Simulation summary

Compound & System & Method & Remark & Result \\
\hline
Si-H bond cleavage of cluster SiH(GeH3)2-H (SiGe model) by OH⁻(aq) with N(CH3)4⁺(aq) & 3 further explicit waters, etchant at 1 mol/L, its parts already together, an alternative to the lowest path found, associative path & LC-ωPBE-D3(BJ)/SMD//B3LYP-D4 & this method missed its lab check & overall free-energy barrier ΔG‡ (25 °C, largest climb from the reactants or any earlier minimum) 77.2 kJ mol⁻¹ \\
aqueous Si–O hydrolysis (cluster: Si(OH)2F-OSi(OH)3, model for: SiO2, reagent: H2O, assisting species: HF) & 3 further explicit waters, etchant at 1 mol/L, associative path & ωB97M-V/C-PCM//B3LYP-D4 & this method missed its lab check & overall free-energy barrier ΔG‡ (25 °C, largest climb from the reactants or any earlier minimum) 73.3 kJ mol⁻¹; log10 of the Eyring rate constant per bond (s⁻¹) at 25 °C and 1 M etchant -0.1 \\
aqueous oxidation of the Ge-H bond of GeH2(GeH3)-H (a cluster model of germanium) by peracetic acid with HF & 3 further explicit waters, etchant at 1 mol/L, its parts already together, one-step oxidation & ωB97M-V/SMD//B3LYP-D4 & this method missed its lab check; B3LYP-D4 and ωB97M-V disagree, so the saddle may be misplaced; probably too high, as this functional overestimates saddles with a long O-O bond; ωB97M-V's barriers for Ge and SiGe are far above those from measured etch rates & overall free-energy barrier ΔG‡ (25 °C, largest climb from the reactants or any earlier minimum) 131.2 kJ mol⁻¹; per-bond log10 TST rate (rate in s⁻¹) for 1 M preassociated etchant at T = 25 °C -10.2 \\
the aqueous cleavage of the Ge-O bond of Ge(OH)3-OSiH3 (a cluster model of SiGe's oxide) by acid hydrolysis with H3O⁺ & 1 further explicit water, etchant at 1 mol/L, associative path & r²SCAN-D4/SMD//B3LYP-D4 & this method missed its lab check; with so few waters the barrier may be far off & overall free-energy barrier ΔG‡ (25 °C, largest climb from the reactants or any earlier minimum) 57.6 kJ mol⁻¹; log10 of the Eyring rate constant per bond (s⁻¹) at 25 °C and 1 M etchant 2.7 \\